First-principles data

Al$_6$Co$_6$Li$_6$Nb$_4$TaV in No. 1 | HSE06 (remark: doubtful) | harmonic average of the effective mass of holes over crystal directions 0.816 mₑ
CdNa$_2$Se$_4$Si in No. 121 | LDA | harmonic average of the effective mass of holes over crystal directions 0.832 mₑ
Mo$_3$S$_6$Se$_4$W$_2$ in No. 8, isolated sheet, 1 layer | rVV10 | harmonic average of the effective mass of holes over crystal directions 0.565 mₑ
GeSSnTe in No. 6, isolated sheet, 1 layer | rVV10 | harmonic average of the effective mass of holes over crystal directions 0.125 mₑ
PbSr$_5$Te$_6$ in No. 162 | r²SCAN | harmonic average of the effective mass of holes over crystal directions 0.644 mₑ | Voigt–Reuss–Hill shear modulus 20.74 GPa | Hill-averaged Young's modulus 52.08 GPa | alloy formation enthalpy from the P63/mmc parent compounds SrTe and PbTe 4.385 meV atom⁻¹ | Poisson's ratio (Voigt–Reuss–Hill average) 0.256 | polycrystalline longitudinal elastic wave velocity v$_l$ 3.498 km s⁻¹
AlAs$_4$Ca$_4$Ga$_3$O$_4$ in No. 8 | HSE06 | harmonic average of the effective mass of holes over crystal directions 0.241 mₑ | alloy formation enthalpy from the P63mc parent compounds CaAlAsO and CaGaAsO 0.731 meV atom⁻¹
Lu2VBiO8 in I-4 | PBEsol (remark: doubtful) | harmonic average of the effective mass of holes over crystal directions 2.550 mₑ
RhBr3 in C2/m | r2SCAN+D3(BJ) | harmonic average of the effective mass of holes over crystal directions 1.684 mₑ